{"compound": "Sc2TeS", "space_group": "R3m", "system": "neutral Te vacancy, 28-atom cell", "method": "GGA-PBEsol", "remark": "doubtful: the average over energy may be far from the value at the Fermi level itself, and can even change the other way", "DOS within ~0.4 eV of EF [states/eV per atom]": 0.470}
{"compound": "HfTiMnRh", "system": "(110)-oriented film, ~9 Å thick, outermost Mn replaced by Re", "method": "r²SCAN", "remark": "doubtful: a missing or small moment may come from starting with too little spin, or none", "DOS within ~0.2 eV of EF [states/eV per atom]": 0.676}
{"compound": "ScZrRuCo(110) surface", "space_group": "F-43m, no. 216", "system": "8.9 Å slab", "method": "r²SCAN", "surface energy per unit area [J m⁻²]": 2.1}
{"compound": "ordered Ga0.5Al0.5P0.5Sb0.5", "space_group": "Pm, no. 6", "system": "Sn(Al) (site 1 of 3), sublattice concentration 1/12", "method": "HSE", "remark": "doubtful: it includes the strain energy of another functional's geometry", "substitution energy E_sub [eV]": 1.9}
{"compound": "In5Bi2Te", "space_group": "Fmm2, no. 42", "method": "BEEF-vdW", "DOS within ~0.4 eV of EF [states/eV per atom]": 0.449}
{"compound": "ordered In0.5Ga0.5S(001) surface", "space_group": "C2/c, no. 15", "system": "11.9 Å slab", "method": "HSE", "computed Eg (direct) [eV]": 1.923}
{"compound": "Ti2GaC MAX phase", "method": "r2SCAN+rVV10+SOC", "DOS within ~0.2 eV of EF [states/eV per atom]": 0.330}
{"compound": "La2PdZn4Ga3", "space_group": "P-4m2, no. 115", "system": "neutral Zn(i), pure-element reservoirs, 30-atom supercell", "method": "BEEF-vdW", "remark": "doubtful: it includes the strain energy of another functional's geometry", "defect formation enthalpy ΔHf [eV]": 1.6}